[r2SCAN meta-GGA] Bi2 Ca1 F4 S2 in I4/mmm: energy above hull = 22 meV/atom, cohesive energy = 4.11 eV/atom, density = 6.71 g/cm³, formation energy with spin-orbit coupling = -2.229 eV/atom
[r2SCAN meta-GGA] Sr6CaMg in I4/mmm: volume = 50.0 Å³ per atom
[r2SCAN meta-GGA] Al2 Ga2 La1 Y1 in P-3m1: interband ε2 (3 eV) = 15, interband ε2 (5 eV) = 9.8
[r2SCAN shifted to the HSE06 gap] Eu2YTaO7 in Cmcm: onset of direct absorption at 1 per μm = 3.47 eV, computed onset above band gap = 0.31 eV, onset of direct absorption at 10 per μm = 3.56 eV, direct absorption at 589 nm = 0.00 per μm, efficiency of an ideal solar cell 0.5 μm thick by direct absorption = 1.5 %
[r2SCAN meta-GGA] Ni19 Y5 in R-3m: plasma frequency = 2.89 eV, rms Fermi velocity = 2.53 ×10⁵ m/s, resistivity times mean free path = 16.3 ×10⁻¹⁶ Ω m², lowest plasma frequency = 2.35 eV, highest plasma frequency = 3.13 eV, resistivity times mean free path along best axis = 14.4 ×10⁻¹⁶ Ω m²
[r2SCAN meta-GGA] Zr3NiAl2C in Fd-3m: electrons per atom (filled shells, C 2p) = 3.3, band centre from the Fermi level (filled shells, C 2p) = -3.14 eV
[r2SCAN meta-GGA] Al2 Ga1 Sc1 in P4/mmm: volume = 16.8 Å³ per atom
[r2SCAN meta-GGA] Bi1 Ga2 Pt2 in I4/mmm: plasma frequency = 6.17 eV, rms Fermi velocity = 8.15 ×10⁵ m/s, resistivity times mean free path = 11.0 ×10⁻¹⁶ Ω m², lowest plasma frequency = 4.77 eV, highest plasma frequency = 6.76 eV, resistivity times mean free path along best axis = 9.44 ×10⁻¹⁶ Ω m²
[r2SCAN meta-GGA] Al1 Co2 Pt2 Ti2 Zn1 in P-4m2: interband ε2 (3 eV) = 21, interband ε2 (5 eV) = 9.2
[r2SCAN shifted to the HSE06 gap] As2 Cu1 La1 Zn1 in P3m1: refractive index at 589 nm (across c) = 4.35, refractive index at 589 nm (along c) = 3.95
[r2SCAN meta-GGA] MgHfZrIn in P4/nmm: colour CIELAB (L*) = 82, colour CIELAB (a*) = -1, colour CIELAB (b*) = 2, colour CIELAB (C*) = 3
[r2SCAN meta-GGA] F6 K1 Sn1 Tl1 in P-31c: volume = 19.3 Å³ per atom